First-principles data

| compound | symmetry | system | method | remark | result |
|---|---|---|---|---|---|
| Ag₄GaSn | C2/m | - | DFT (r2SCAN) | - | average DOS within approximately ±0.4 eV of the Fermi level 0.286 states/eV per atom |
| RuRhPt2Al4 | P4mm | neutral Al vacancy (next to 6 Al, 4 Pt and 4 Ru), 32-atom cell, from the pure elements | DFT-PBEsol | - | energy of formation 3.16 eV |
| Sc₄P₃Te | P6₃/mmc | N-on-P substitution (site 1 of 2), 1 out of 18 | r²SCAN+SOC | doubtful: it includes the strain energy of another functional's geometry | energy of substitution 0.85 eV |
| PtNiCu₂ | I4/mmm | - | r²SCAN+rVV10 | - | average DOS within approximately ±0.4 eV of the Fermi level 1.221 states/eV per atom |
| YNiCuSi₂ | I4̄m2 | neutral antisite Cu on the Ni sublattice, 25-atom host supercell | mBEEF | - | average DOS within approximately ±0.4 eV of the Fermi level 0.339 states/eV per atom |
| Nb₃Cu₂Al₄ | C2/m | - | SG4 | - | calculated energy band gap 0.00 eV |
| Ta₄InC₃ | P6₃/mmc | Pb-on-In substitution, doped with 25% lead | DFT (r2SCAN) | - | average DOS within approximately ±0.4 eV of the Fermi level 0.291 states/eV per atom |
| Y₄Co₂NiGa | Pmm2 | - | PBEsol+DMFT | - | maximum long-time d-shell magnetic moment in the paramagnetic phase 0.206 μ_B; largest instantaneous d-electron local moment 1.453 μ_B; ratio of the quasiparticle effective mass to the band mass 1.218 |
| AlTiSiN | P63mc | (10-10) surface, 4.9 Å film | SOGGA | doubtful: the gap is so narrow that the bands may be crossed or inverted | calculated energy band gap 0.09 eV |
| VGaO₂ | R3̄m | - | rMS-RPBEl | doubtful: it includes the strain energy of another functional's geometry | formation enthalpy -1.55 eV per atom |
| MoIr₃ | P6₃/mmc | Cr-on-Ir substitution, 1 out of 18 | hybrid DFT (HSE06) | - | energy of substitution 0.96 eV |
| SrCaNF | R3m | Br-on-F substitution, 1 out of 13 | HISS | - | calculated largest gap near E_F 3.290 eV; calculated occupied-unoccupied gap 3.290 eV |
| VCo4Ga3 | I4/mmm | - | DFT-PBEsol | - | lowest Γ-point phonon frequency excluding acoustic modes (imaginary reported as negative) 148.5 1/cm |
| In6GaN7 | Imm2 | neutral In interstitial, 28-atom cell, from the pure elements | DFT-PBEsol | - | energy of formation 5.45 eV |
| YTaGe | P4/nmm | - | hybrid DFT (HSE06) | doubtful: it includes the strain energy of another functional's geometry | formation enthalpy -0.71 eV per atom |
| TiAuAl | I4mm | (110) surface, 4.1 Å film | hybrid DFT (HSE06) | doubtful: it includes the strain energy of another functional's geometry | γ_surf 1.56 J/m² |
| Si₂CGe (010) surface | C2/m | 3.5 Å thin film | MACE-MPA-0 (machine-learned potential) | - | γ_surf 0.53 J/m² |
| La₂CuSi₂ (010) surface | C2/m | 4.2 Å thin film | DFT (r2SCAN) | - | WF 2.49 eV |
| Hf3Zr2CN4 | C2/m | W substituting for Zr, 1 in 6 | SCAN+rVV10 | doubtful: it includes the strain energy of another functional's geometry | energy of substitution 3.27 eV |
| SrAgAl6 | P4/mmm | - | DFT (r2SCAN) | - | average DOS within approximately ±0.4 eV of the Fermi level 0.258 states/eV per atom |
| Au₅Ag₆Cu (001) surface | Immm | 18.1 Å thin film | DFT-PBEsol | - | calculated energy band gap 0.00 eV |
| Co5Pt3Pd2 | P4/mmm | Fe substituting for Co (next to 4 Co and 8 Pt), 10% Fe | DFT-PBEsol | - | average DOS within approximately ±0.4 eV of the Fermi level 1.138 states/eV per atom; near-E_F spin polarization -61.38 %; total magnetic moment per cell 23.23 μ_B; largest atomic spin magnetic moment 2.991 μ_B |
| MnNi₃ (100) surface | I4/mmm | 5.3 Å thin film | DFT (r2SCAN) | - | magnetic moment per atom 1.54 μ_B/atom |
| BiB2O4F | P32 | Zn substituting for B (next to 1 F and 3 O), 1 in 6 | r²SCAN+D3(BJ) | - | total magnetic moment per cell 1 μ_B; largest atomic spin magnetic moment 0.409 μ_B |